First-principles data

At the r²SCAN+rVV10 level, a surface O atom (bonded to H and Si, and to Si of the adsorbate; donating an H bond to O; 0.1 Å below the adsorbate-free surface's top heavy atom) beside intact adsorbed SiH2 on α-quartz SiO$_{2}$(0001) surface at a geminal hydroxyl coverage of 9.7 nm⁻² (surface concentration Γ = 0.70 nm⁻²) shows an O–H bond length of 1.02 Å, an O–Si bond length of 1.66 Å, a d(O–Si_ads) of 1.93 Å and a H···O distance as donor D in D–H···O of 1.56 Å.
At the DD-r²SCAN + one-dimensional multiphonon theory with HSE06 coupling level, a substitutional Fe impurity at the Zr site in monoclinic ZrO$_{2}$ [P2$_{1}$/c] (net magnetization 5 μB (q = +1), 4 μB (q = 0)) (remark: the spin is unsure; a lower electronic state was found; the host also self-traps holes; from an extrapolated curve; near or past the s-wave limit, so it only shows fast capture; such values missed their lab check badly, and real capture can be far faster) shows a σ$_{p}$ (direct multiphonon, 300 K, q = 0) of 4.6e-14 cm².